First-principles data

[LAK on r2SCAN geometries] gallium zinc oxide (amorphous, 1 Ga per 1 Zn), Zn atom (neighbours O at 2.00, 2.01, 2.02, 2.19 and 2.45 Å; H at 1.72 Å; nearest metal Ga at 2.95 Å; 1.72 Å from the defect) at interstitial H (charge 0; as H on metal; nearest metals Zn at 1.7 Å, Zn at 1.8 Å, Ga at 3.2 Å, Ga at 3.3 Å and Ga at 3.3 Å) (remark: a learned potential made the glass; the structure isn't a minimum in HSE06; this form is never the stable one in HSE06): Ns↑ − Ns↓ in the atom's PAW sphere = -0.009 electrons, p-projected spin density integrated over the atomic PAW sphere = -0.003 electrons, d-projected spin population within the atomic PAW sphere = 0.099 electrons
[HSE06 on r2SCAN geometries] a-InGaZnO (In:Ga:Zn = 5:1:6), H atom (neighbours Zn at 1.65 Å (which has 3 O), In at 1.88 Å (5 O); nearest O at 2.44 and 2.66 Å) at an O vacancy holding one H (charge 0; as H on metal; the missing O was bonded to 1 In and 3 Zn; nearest metals Zn at 1.9 Å, Zn at 2.0 Å, In at 2.2 Å, Zn at 2.2 Å and Zn at 3.1 Å) (remark: a learned potential made the glass; it may ionize in a larger cell; this form is never the stable one in HSE06): Ns↑ − Ns↓ in the atom's PAW sphere = 0.006 electrons
[HSE06 on r2SCAN geometries] gallium zinc oxide (amorphous, 1 Ga per 2 Zn), O atom (neighbours Ga at 1.87 Å (which has 4 O), Ga at 1.88 Å (4 O), Ga at 1.99 Å (4 O); 2.62 Å from the defect) at an O vacancy (charge +1; the missing O was bonded to 1 Ga and 2 Zn; nearest metals Ga at 1.8 Å, Zn at 2.1 Å, Zn at 2.3 Å, Zn at 3.2 Å and Ga at 3.4 Å) (remark: a learned potential made the glass; it may ionize in a larger cell; this form is never the stable one in HSE06): Ns↑ − Ns↓ in the atom's PAW sphere = 0.014 electrons, p-projected spin density integrated over the atomic PAW sphere = 0.048 electrons
[r²SCAN] InGaZnO4 with an amorphous structure, O atom (neighbours Ga at 1.83 Å (which has 4 O), Zn at 1.89 Å (4 O), Zn at 2.20 Å (4 O), In at 2.30 Å (6 O); 2.82 Å from the defect) at an O vacancy holding two H (charge +1; as two H on metals; the missing O was bonded to 1 Ga and 2 Zn; nearest metals Zn at 1.7 Å, Zn at 2.6 Å, Ga at 3.5 Å, Zn at 3.5 Å and Zn at 3.5 Å) (remark: a learned potential made the glass; this form is never the stable one in HSE06): Ns↑ − Ns↓ in the atom's PAW sphere = 0.003 electrons, p-projected spin density integrated over the atomic PAW sphere = 0.039 electrons
[HSE06 on r2SCAN geometries] amorphous Ga-Zn oxide (Ga:Zn = 2:1), Ga atom (neighbours O at 1.85, 1.89, 1.92 and 2.24 Å; H at 1.65 Å; nearest metal Ga at 2.88 Å; 1.65 Å from the defect) at an O vacancy holding one H (charge 0; as H on metal; the missing O was bonded to 3 Ga; nearest metals Ga at 1.7 Å, Ga at 1.7 Å, Ga at 2.0 Å, Ga at 3.3 Å and Zn at 3.4 Å) (remark: a learned potential made the glass; this form is never the stable one in HSE06): Ns↑ − Ns↓ in the atom's PAW sphere = 0.022 electrons, p-projected spin density integrated over the atomic PAW sphere = 0.026 electrons, d-projected spin population within the atomic PAW sphere = 0.007 electrons
[HSE06 on r2SCAN geometries] amorphous In-Ga-Zn oxide (In:Ga:Zn = 1:3:2), Ga atom (neighbours O at 1.80, 1.90 and 1.92 Å; nearest metal In at 3.03 Å; 2.33 Å from the defect) with the most spin in its sphere at an O vacancy holding one H (charge 0; as H on metal; the missing O was bonded to 1 In and 3 Ga; nearest metals Ga at 1.7 Å, In at 2.2 Å, Ga at 2.3 Å, Ga at 2.4 Å and Ga at 3.0 Å) (remark: a learned potential made the glass; this form is never the stable one in HSE06): Ns↑ − Ns↓ in the atom's PAW sphere = 0.083 electrons, p-projected spin density integrated over the atomic PAW sphere = 0.099 electrons, d-projected spin population within the atomic PAW sphere = 0.011 electrons
[HSE06 on r2SCAN geometries] indium zinc oxide (amorphous, 1 In per 5 Zn), Zn atom (neighbours O at 1.93, 1.99, 2.00 and 2.04 Å; H at 1.82 Å; nearest metal Zn at 2.86 Å; 1.82 Å from the defect) at interstitial H (charge 0; as H on metal; nearest metals Zn at 1.7 Å, Zn at 1.8 Å, Zn at 2.1 Å, Zn at 3.0 Å and Zn at 3.1 Å) (remark: a learned potential made the glass; the structure isn't a minimum in HSE06; this form is never the stable one in HSE06): Ns↑ − Ns↓ in the atom's PAW sphere = -0.013 electrons, p-projected spin density integrated over the atomic PAW sphere = -0.006 electrons, d-projected spin population within the atomic PAW sphere = 0.066 electrons
[HSE06 on r2SCAN geometries] indium gallium oxide (amorphous, 1 In per 5 Ga), O atom (neighbours Ga at 1.89 Å (which has 4 O), Ga at 1.95 Å (3 O), Ga at 2.02 Å (5 O); 2.61 Å from the defect) at an O vacancy (charge +1; the missing O was bonded to 3 Ga; nearest metals Ga at 1.8 Å, Ga at 2.2 Å, Ga at 2.2 Å, Ga at 2.7 Å and Ga at 3.4 Å) (remark: a learned potential made the glass; this form is never the stable one in HSE06): Ns↑ − Ns↓ in the atom's PAW sphere = 0.009 electrons, p-projected spin density integrated over the atomic PAW sphere = 0.048 electrons
[HSE06 on r2SCAN geometries] indium zinc oxide (amorphous, 1 In per 1 Zn), In atom (neighbours O at 2.12, 2.13, 2.20 and 2.21 Å; nearest metal Zn at 3.02 Å; 1.86 Å from the defect) with the most spin in its sphere at an O vacancy (charge +1; the missing O was bonded to 2 In and 1 Zn; nearest metals In at 1.9 Å, In at 2.0 Å, Zn at 2.1 Å, Zn at 3.4 Å and Zn at 3.4 Å) (remark: a learned potential made the glass; it may ionize in a larger cell; this form is never the stable one in HSE06): Ns↑ − Ns↓ in the atom's PAW sphere = 0.114 electrons, p-projected spin density integrated over the atomic PAW sphere = 0.069 electrons, d-projected spin population within the atomic PAW sphere = 0.004 electrons
[r²SCAN] a-InGaZnO (In:Ga:Zn = 4:2:3), O atom (neighbours Ga at 1.87 Å (which has 3 O), Zn at 1.97 Å (4 O), Zn at 2.01 Å (4 O), In at 2.44 Å (6 O); 2.86 Å from the defect) at an O vacancy (charge +1; the missing O was bonded to 1 In, 1 Ga and 1 Zn; nearest metals Ga at 1.7 Å, In at 2.3 Å, Zn at 2.4 Å, In at 2.9 Å and Zn at 3.2 Å) (remark: a learned potential made the glass; it may ionize in a larger cell; this form is never the stable one in HSE06): Ns↑ − Ns↓ in the atom's PAW sphere = 0.005 electrons, p-projected spin density integrated over the atomic PAW sphere = 0.049 electrons
[HSE06 on r2SCAN geometries] a-InGaZnO (In:Ga:Zn = 1:1:2), In atom (neighbours O at 2.06, 2.13, 2.16, 2.32 and 2.34 Å; nearest metal Zn at 2.98 Å; 2.13 Å from the defect) at an O vacancy (charge +1; the missing O was bonded to 2 In, 1 Ga and 1 Zn; nearest metals Ga at 1.9 Å, In at 2.1 Å, Zn at 2.5 Å, In at 2.7 Å and Ga at 3.0 Å) (remark: a learned potential made the glass; this form is never the stable one in HSE06): Ns↑ − Ns↓ in the atom's PAW sphere = 0.031 electrons, p-projected spin density integrated over the atomic PAW sphere = 0.024 electrons, d-projected spin population within the atomic PAW sphere = 0.007 electrons
[HSE06 on r2SCAN geometries] amorphous In-Ga-Zn oxide (In:Ga:Zn = 2:1:3), Zn atom (neighbours O at 1.86, 1.91 and 1.99 Å; H at 1.71 Å; nearest metal Zn at 2.69 Å; 1.71 Å from the defect) at interstitial H (charge 0; as H on metal; nearest metals Zn at 1.7 Å, Zn at 1.8 Å, Zn at 2.1 Å, Zn at 3.5 Å and Ga at 3.5 Å) (remark: a learned potential made the glass; the structure isn't a minimum in HSE06; this form is never the stable one in HSE06): Ns↑ − Ns↓ in the atom's PAW sphere = -0.007 electrons, p-projected spin density integrated over the atomic PAW sphere = 0.017 electrons, d-projected spin population within the atomic PAW sphere = 0.043 electrons
[HSE06 on r2SCAN geometries] a-InGaZnO (In:Ga:Zn = 1:1:4), In atom (neighbours O at 2.08, 2.10, 2.12, 2.16 and 2.36 Å; H at 2.41 Å; nearest metal Ga at 3.06 Å; 2.41 Å from the defect) at interstitial H (charge 0; as H on metal; nearest metals Zn at 1.8 Å, Zn at 2.0 Å, In at 2.4 Å, Zn at 2.6 Å and In at 3.0 Å) (remark: a learned potential made the glass; the structure isn't a minimum in HSE06; this form is never the stable one in HSE06): Ns↑ − Ns↓ in the atom's PAW sphere = -0.004 electrons, p-projected spin density integrated over the atomic PAW sphere = -0.002 electrons, d-projected spin population within the atomic PAW sphere = 0.003 electrons
[r²SCAN] gallium zinc oxide (amorphous, 5 Ga per 1 Zn), O atom (neighbours Ga at 1.84 Å (which has 4 O), Ga at 1.89 Å (3 O), Ga at 1.91 Å (5 O); 3.19 Å from the defect) at an O vacancy (charge +1; the missing O was bonded to 1 Ga and 2 Zn; nearest metals Ga at 1.9 Å, Zn at 2.3 Å, Zn at 2.5 Å, Ga at 3.3 Å and Ga at 3.5 Å) (remark: a learned potential made the glass; this form is never the stable one in HSE06): Ns↑ − Ns↓ in the atom's PAW sphere = 0.007 electrons, p-projected spin density integrated over the atomic PAW sphere = 0.043 electrons
[HSE06 on r2SCAN geometries] amorphous Ga-Zn oxide (Ga:Zn = 1:5), Ga atom (neighbours O at 1.84, 1.85 and 1.89 Å; nearest metal Zn at 2.93 Å; 1.84 Å from the defect) with the most spin in its sphere at an O vacancy (charge +1; the missing O was bonded to 1 Ga and 2 Zn; nearest metals Ga at 1.8 Å, Zn at 2.0 Å, Zn at 2.7 Å, Zn at 2.8 Å and Zn at 2.8 Å) (remark: a learned potential made the glass; this form is never the stable one in HSE06): Ns↑ − Ns↓ in the atom's PAW sphere = 0.100 electrons, p-projected spin density integrated over the atomic PAW sphere = 0.103 electrons, d-projected spin population within the atomic PAW sphere = 0.010 electrons
[HSE06 on r2SCAN geometries] indium gallium oxide (amorphous, 3 In per 1 Ga), In atom (neighbours O at 2.10, 2.12, 2.13 and 2.20 Å; nearest metal Ga at 3.13 Å; 2.39 Å from the defect) at an O vacancy (charge +1; the missing O was bonded to 2 In and 1 Ga; nearest metals Ga at 2.0 Å, In at 2.3 Å, In at 2.4 Å, Ga at 2.9 Å and In at 3.5 Å) (remark: a learned potential made the glass; it may ionize in a larger cell; this form is never the stable one in HSE06): Ns↑ − Ns↓ in the atom's PAW sphere = 0.019 electrons, p-projected spin density integrated over the atomic PAW sphere = 0.007 electrons, d-projected spin population within the atomic PAW sphere = 0.003 electrons
[r²SCAN] a-InGaZnO (In:Ga:Zn = 3:1:2), In atom (neighbours O at 2.08, 2.11, 2.13, 2.20 and 2.34 Å; H at 2.01 Å; nearest metal Zn at 3.12 Å; 2.01 Å from the defect) at an O vacancy holding two H (charge +1; as two H on metals; the missing O was bonded to 2 In, 1 Ga and 1 Zn; nearest metals In at 2.1 Å, In at 2.1 Å, Ga at 2.3 Å, Zn at 2.8 Å and Ga at 3.3 Å) (remark: a learned potential made the glass; this form is never the stable one in HSE06): Ns↑ − Ns↓ in the atom's PAW sphere = -0.002 electrons, p-projected spin density integrated over the atomic PAW sphere = -0.002 electrons, d-projected spin population within the atomic PAW sphere = -0.001 electrons
[r²SCAN] a-InGaZnO (In:Ga:Zn = 1:3:6), Zn atom (neighbours O at 1.89 and 1.90 Å; nearest metal Zn at 2.63 Å; 1.75 Å from the defect) with the most spin in its sphere at an O vacancy holding one H (charge 0; as H on metal; the missing O was bonded to 1 Ga and 3 Zn; nearest metals Zn at 1.6 Å, Zn at 1.7 Å, Zn at 1.8 Å, Zn at 3.5 Å and Zn at 3.5 Å) (remark: a learned potential made the glass; this form is never the stable one in HSE06): Ns↑ − Ns↓ in the atom's PAW sphere = 0.099 electrons, p-projected spin density integrated over the atomic PAW sphere = 0.071 electrons, d-projected spin population within the atomic PAW sphere = 0.004 electrons
[r²SCAN] indium gallium oxide (amorphous, 2 In per 1 Ga), In atom (neighbours O at 2.08, 2.12, 2.13, 2.27, 2.34 and 2.38 Å; H at 2.12 Å; nearest metal Ga at 3.07 Å; 2.12 Å from the defect) at interstitial H (charge 0; as H on metal; nearest metals In at 2.1 Å, Ga at 2.7 Å, In at 2.8 Å, In at 3.2 Å and Ga at 3.2 Å) (remark: a learned potential made the glass; the structure isn't a minimum in HSE06; this form is never the stable one in HSE06): Ns↑ − Ns↓ in the atom's PAW sphere = -0.007 electrons, p-projected spin density integrated over the atomic PAW sphere = 0.001 electrons, d-projected spin population within the atomic PAW sphere = 0.010 electrons
[HSE06 on r2SCAN geometries] a-InGaZnO (In:Ga:Zn = 2:1:1), In atom (neighbours O at 2.03, 2.12, 2.15, 2.16 and 2.47 Å; nearest metal Ga at 3.10 Å; 2.49 Å from the defect) at an O vacancy (charge +1; the missing O was bonded to 3 In and 1 Zn; nearest metals In at 1.4 Å, In at 2.5 Å, In at 2.6 Å, Zn at 2.6 Å and Zn at 3.6 Å) (remark: a learned potential made the glass; it may ionize in a larger cell; this form is never the stable one in HSE06): Ns↑ − Ns↓ in the atom's PAW sphere = 0.017 electrons, p-projected spin density integrated over the atomic PAW sphere = 0.005 electrons, d-projected spin population within the atomic PAW sphere = 0.002 electrons
[HSE06 on r2SCAN geometries] amorphous In-Ga oxide (In:Ga = 1:1), Ga atom (neighbours O at 1.83, 1.84, 1.86 and 1.88 Å; nearest metal In at 2.99 Å; 5.71 Å from the defect) at interstitial H (charge 0; as a hydroxyl; nearest metals Ga at 2.4 Å, Ga at 2.6 Å, In at 2.7 Å, In at 2.8 Å and Ga at 2.8 Å) (remark: a learned potential made the glass; this form is never the stable one in HSE06): Ns↑ − Ns↓ in the atom's PAW sphere = 0.002 electrons, p-projected spin density integrated over the atomic PAW sphere = 0.003 electrons, d-projected spin population within the atomic PAW sphere = 0.001 electrons
[LAK on r2SCAN geometries] a-InGaZnO (In:Ga:Zn = 2:1:2), Zn atom (neighbours O at 1.95, 1.99, 2.00 and 2.05 Å; H at 1.69 Å; nearest metal Zn at 2.96 Å; 1.69 Å from the defect) at interstitial H (charge 0; as H on metal; nearest metals Zn at 1.7 Å, In at 2.0 Å, Zn at 3.1 Å, In at 3.2 Å and Ga at 3.3 Å) (remark: a learned potential made the glass; the structure isn't a minimum in HSE06; this form is never the stable one in HSE06): Ns↑ − Ns↓ in the atom's PAW sphere = -0.013 electrons, p-projected spin density integrated over the atomic PAW sphere = -0.015 electrons, d-projected spin population within the atomic PAW sphere = 0.117 electrons